DFT results

Compound	Case	Method	Remark	¹H A-tensor principal component of least magnitude [MHz]	¹H A-tensor principal component of second-largest magnitude [MHz]	Largest-magnitude principal value of the ¹H hyperfine tensor [MHz]
4H-silicon carbide	Al_Si–Hᵢ pair, 4H polytype, charge -1, spin 1/2, on the quasi-cubic site of Si, about Cs symmetry, nucleus: H with 3 Si at 1.94 to 2.02 Å and 3 C at 2.06 to 2.12 Å, part of the defect and with the most spin	HSE	this charge is never the stable one	1033	1034	1036